According to GGA-PBE, the neutral niobium vacancy (V_Nb) (next to 2 C and 4 N) in C1 N1 Nb2 [Pmm2] (supercell of 32 atoms) has a density of electronic states g(E) within roughly 0.4 eV on either side of the Fermi level of 0.503 states/eV per atom.
At the GGA-PBEsol level, As substituting for Ge in GeSi4C [P3m1] (1 in 4) shows a density of electronic states g(E) within roughly 0.4 eV on either side of the Fermi level of 0.171 states/eV per atom.
According to rev-vdW-DF2, gallium at the tin position (Ga_Sn) in Sn1 Te4 Ti1 [P3m1] (site fraction 1/4) has a density of electronic states g(E) within roughly 0.4 eV on either side of the Fermi level of 0.575 states/eV per atom.
According to DFT-LDA, N substituting for O in layered LiTiO2 [R-3m] (1 in 14) has a density of electronic states g(E) within roughly 0.4 eV on either side of the Fermi level of 0.398 states/eV per atom.
According to r²SCAN, boron at the carbon position (B_C) (next to 3 Nb and 3 Ta) in C5 Hf1 Nb2 Ta2 [Cm] (site fraction 1/15) has a density of electronic states g(E) within roughly 0.4 eV on either side of the Fermi level of 0.284 states/eV per atom.
At the GGA-PBEsol level, cadmium at the palladium position (Cd_Pd) (site 1 of 3) in ZrAl3-type MgPd3 (doped with 4.17% cadmium) (remark: doubtful) shows a density of electronic states g(E) within roughly 0.4 eV on either side of the Fermi level of 0.628 states/eV per atom.
At the GGA-PBE level, carbon at the arsenic position (C_As) (site 8 of 8) in As8 B5 Sc3 [Pm] (site fraction 1/16) shows a density of electronic states g(E) within roughly 0.4 eV on either side of the Fermi level of 0.319 states/eV per atom.
According to AM05, C1 Hf1 N2 Ti2 [P-3m1] has a density of electronic states g(E) within roughly 0.4 eV on either side of the Fermi level of 0.321 states/eV per atom.